First-principles data

amorphous-phase SiO2, θ(F) = 4.1 nm⁻², ligand transfer F* + HCOOH → HCOO* + HF, which hands HCOO to a top Si atom (originally bonded to 3 O and 1 F), 1.45 nm² supercell
functional: transition-state theory on RPBE//r2SCAN+rVV10
remark: r2SCAN+rVV10 missed its lab check on barriers; one patch of a glass that a learned potential made; the surface is metastable, as it has a lower form
log10 of the rate of crossing the barrier in s⁻¹ (from the gas at 1 Torr, per free site, 150 °C): -13.0
log10 of the rate of crossing the barrier in s⁻¹ (from the gas at 1 Torr, per free site, 250 °C): -10.4
log10 of the rate of crossing the barrier in s⁻¹ (from the gas at 1 Torr, per free site, 350 °C): -8.6

an O vacancy near the interface of amorphous La2O3 on amorphous SiO2, 3.3 Å into the amorphous SiO2 from interface 2, at a site bonded to 2 Si
functional: DFT-HSE06
remark: one site in one model; a metastable level; this method missed its lab check
transition level above valence band of amorphous La2O3 (+1/0): 0.63 eV
transition level below conduction band of amorphous La2O3 (+1/0): 4.10 eV
transition level above valence band of amorphous SiO2 (+1/0): 2.82 eV
transition level below conduction band of amorphous SiO2 (+1/0): 4.65 eV

gas-phase ligand exchange between SiH2ClCH3 and SiH4 to form SiH3Cl and SiH3CH3
functional: r2SCAN-D4//ωB97X-D3(BJ)
remark: not checked against measurements
reaction enthalpy at 298 K: 12.0 kJ/mol

sellaite (MgF2), point defect Ru_{i}, each chemical potential set to the energy per atom of the pure element
functional: DFT-HSE06
remark: a lower state may be missing; a hybrid suits this metal reservoir poorly; not checked against measurements
formation energy with Fermi level in mid gap: 5.83 eV
most stable charge with Fermi level in mid gap: 2 e
formation energy with Fermi level at valence band top (charge +4): -7.38 eV
formation energy with Fermi level at valence band top (charge +3): -6.61 eV
formation energy with Fermi level at valence band top (charge +2): -3.64 eV
formation energy with Fermi level at valence band top (charge +1): 1.48 eV

amorphous mixed oxide of indium, gallium and zinc in the atomic proportions 10:1:1, In atom (neighbours O at 2.10, 2.14, 2.14 and 2.21 Å; H at 1.80 Å; nearest metal In at 3.32 Å; 1.8 Å from the defect) at an O vacancy with one H 3.1 Å away (charge -1; as H on metal; the missing O was bonded to 4 In; the metals nearest to the vacant site are In at 1.7 Å, In at 1.9 Å, In at 2.2 Å, In at 3.1 Å and In at 3.7 Å)
functional: HSE06 ΔSCF on r2SCAN geometries
remark: not checked against measurements; a learned potential made the glass; it may ionize in a larger cell; metals trap two of the electrons, and in HSE06 such forms are almost never as stable as charge +1; without the cell's charged background, about 0.2 eV higher per unit of positive charge
core-level In 3d binding-energy shift (relative to its element's mean in the defect-free film): 0.17 eV

α-Al2O3, N_{O}–Hf_{Al} pair, charge +1, spin 1/2, about C1 symmetry, nucleus: Al with 5 O at 1.81 to 2.04 Å and 1 N at 1.93 Å, 1.93 Å from the atom with the most spin
functional: r2SCAN on HSE06 geometries
remark: the isotropic part lacks core polarization
isotropic ²⁷Al hyperfine coupling a: -24.3 MHz
axial ²⁷Al hyperfine coupling b (A∥ = a + 2b): 1.09 MHz

amorphous oxide of In and Ga in the atomic ratio 1:1, O atom (bonded to 3 In; 3.13 Å from the defect) at an O vacancy (charge 0; the missing O was bonded to 2 In and 2 Ga; nearest metals In at 2.0 Å, Ga at 2.0 Å, Ga at 2.4 Å, In at 2.9 Å and In at 3.4 Å)
functional: HSE06 on r2SCAN geometries
remark: such values missed their lab check; a learned potential made the glass
quadrupole coupling C_Q of ¹⁷O: 4.63 MHz

monoclinic HfO2, Sc_{Hf}–In_{Hf} pair, charge -1, spin 1/2, about C1 symmetry, nucleus: O with 2 Hf at 2.01 to 2.12 Å and 1 In at 2.11 Å, 2.93 Å from the atom with the most spin
functional: DD-PBE0 on HSE06 geometries
remark: a lower, rearranged state exists
isotropic ¹⁷O hyperfine coupling a: -5.08 MHz
axial ¹⁷O hyperfine coupling b (A∥ = a + 2b): -5.19 MHz
quadrupole coupling eQVzz/h of ¹⁷O: -2.63 MHz
net spin on the atom (in its Voronoi cell): 0.028 electrons

wurtzite AlN, V_{Al}–Y_{Al} pair, charge -1, spin 1, about Cs symmetry, nucleus: Al with 4 N at 1.86 to 1.90 Å, 1.86 Å from the atom with the most spin, mean of 2 alike
functional: DFT-HSE06
remark: the sign means little, as η is near 1
quadrupole coupling eQVzz/h of ²⁷Al: -3.23 MHz
field-gradient asymmetry η: 0.92

β-Si3N4(0001) with 6.0 Cl and 6.0 NH per nm², etch step (*N)SiCl3 + HCl(g) + H2O(g) → *NH + H2O(g) + SiCl4(g) (HCl breaking the last Si-N back bond, with H2O as the proton's relay; once the site has reacted with 2 HCl), 1.50 nm² cell
functional: HSE06-D3(BJ)//r2SCAN+rVV10
remark: includes the strain of a crowded layer; one edge is a state of the slab's back
computed gap of the thin slab with its surface states (before the step): 5.01 eV
highest occupied level of the slab (before the step, relative to vacuum): -7.13 eV
lowest unoccupied level of the slab (before the step, relative to vacuum): -2.12 eV
computed gap of the thin slab with its surface states (after the step, with any gaseous product gone): 5.00 eV
highest occupied level of the slab (after the step, with any gaseous product gone, relative to vacuum): -6.90 eV
lowest unoccupied level of the slab (after the step, with any gaseous product gone, relative to vacuum): -1.90 eV

ZrO2 [#137], point defect Gd_{Zr}
functional: DFT-HSE06
remark: not checked against measurements
highest stable charge: 1 e
lowest stable charge: -1 e

reactant complex of the gas-phase ligand exchange Ru(EtCp)(dmpd) + AlCl3 → Ru(dmpd)Cl + Al(EtCp)Cl2, singlet; dmpd: 2,4-dimethylpentadienyl
functional: ωB97X-D3(BJ)
C-Al Mayer bond order (longer additional bond between the two reactants): 0.14
total Hirshfeld charge on the first reactant's atoms: 0.51 e

Si interstitial near the SiO2/Si3N4 interface, in a-Si3N4 2.4 Å from interface 1, nearest neighbours 2 N + 1 O + 1 Si when q = +2, 2 N + 1 Si when q = -2
functional: DFT-r2SCAN
remark: one site in one model; shallow levels aren't counted; includes a wider rearrangement of the stack; the defect moves or rebonds away from this site; its depth differs with its charge
stable charge with the Fermi level at the VBM of amorphous Si3N4: 2 e
stable charge with the Fermi level at the CBM of amorphous Si3N4: -2 e

amorphous oxide of In and Ga in the atomic ratio 2:1, O atom (bonded to 2 In and 1 Ga; 3.86 Å from the defect) at an O vacancy holding two H (charge 0; as two H on metals; the missing O was bonded to 1 In and 2 Ga; nearest metals Ga at 2.0 Å, Ga at 2.1 Å, In at 2.4 Å, In at 2.9 Å and Ga at 3.6 Å)
functional: LAK on r2SCAN geometries
remark: such values missed their lab check; a learned potential made the glass
quadrupole coupling C_Q of ¹⁷O: 4.97 MHz

PbZrO3 [Pbam], Be on Zr's site
functional: DFT-HSE06
remark: the host's gap is unsure
transition level above valence band (0/-2): 0.60 eV
transition level below conduction band (0/-2): 3.32 eV

F interstitial near the SiO2/Si(001) interface (model 2), 1.3 Å deep on the Si side of interface 1, 2 Si bonds for q = +1, 1 Si bonds for q = -1, EF = E_VBM(Si), μ from F2 molecules
functional: HISS
remark: one site in one model; not checked against measurements
formation energy (charge +1): -4.37 eV

bare Ge(100), with buckled dimers (p(2×2)), C atom (bonded to 2 H, C and Ga; C-C 1.52 Å, C-Ga 2.07 Å) of intact adsorbed GaEt3, coverage 0.78 per nm²
functional: PBEsol ΔSCF on r2SCAN+rVV10 geometries
remark: its lab check passed, but had no case like this; at best metastable, as a reacted form is lower
core-level C 1s binding energy (from the vacuum level of the adsorbate-free surface, calibrated to one measured line): 288.24 eV

HfF4(-111), ligand transfer F* + HCl → Cl* + HF, which hands Cl to a top Hf atom (originally bonded to 6 F), 1.78 nm² cell
functional: rev-vdW-DF2//r2SCAN+rVV10
remark: not checked against measurements
energy of the most strongly bound state found (relative to the separated reactants): -0.41 eV
reaction energy (from the most strongly bound state found to the separated products): 0.64 eV

H-passivated Si(100)-2×1 surface made up of H–Si–Si–H dimers, band of the antisymmetric C-H stretch of CH3 bonded to C (the higher in wavenumber of 2 such; 4 modes per cell) at the reacting site after the step Si-H* + Ir(acac)3 → Si-Ir(acac)2* + Hacac, 1.2 nm² surface cell
functional: r2SCAN+rVV10
remark: the product may have lower forms
harmonic wavenumber (intensity-weighted mean): 3135 cm-1
anharmonic wavenumber (Morse estimate): 3007 cm-1
harmonic wavenumber with D in place of H: 2323 cm-1

amorphous SiO_x (x = 1.5) in a supercell of composition Si44O66, reaction Si-O + NH3 → Si-NH2 + H-O of one molecule with one Si-O bond, cleavage of one 1.64 Å bond selected for a low-lying TS, attacked Si coordinated to 3 O and 1 Si, departing O to 2 Si, bond angle 141° at that O
functional: rev-vdW-DF2 on r2SCAN+rVV10 geometries
remark: the same calculation in r2SCAN+rVV10 missed its lab check on reaction energies; the glass is a bond-switching model
reaction energy (from the free gas and the empty glass, negative if favourable): 0.37 eV

gaseous SbCl2(NEtMe), name: dichloro(ethylmethylamido)antimony
functional: B2GP-PLYP-D3(BJ)//ωB97X-D3(BJ)
remark: not checked against measurements
vertical ionization energy: 8.68 eV
adiabatic electron affinity: 1.43 eV
anion vertical detachment energy: 2.75 eV

alpha-TeO2 [#92], point defect Zn_{i}
functional: r2SCAN with HSE06 band edges
remark: a lower state may be missing
lowest stable charge: -2 e

ordered Hf0.5Zr0.5O2 [#7], H_{i}–La_{Hf} pair, ferroelectric orthorhombic phase with alternating (001) planes of Hf and Zr, q = +1, S = 1/2, near-C1 symmetry
functional: DFT-HSE06
remark: a lower, rearranged state exists
net spin on all the H atoms: 0.00 electrons
net spin on all the Hf atoms: -0.02 electrons
net spin on all the La atoms: 0.03 electrons
net spin on all the O atoms: 0.99 electrons
net spin on all the Zr atoms: -0.01 electrons

WSSe bilayer on the AbA BcB-to-AbA CaC sliding path, upper layer S-W-Se and lower layer Se-W-S (bottom to top), biaxial strain ε = -2%, site order: bottom to top, uppercase = anion
functional: rev-vdW-DF2
remark: the same calculation in r2SCAN+rVV10 missed its lab check; sensitive to the choice of valence shells
width of a shear domain wall (Frenkel-Kontorova model): 4.35 nm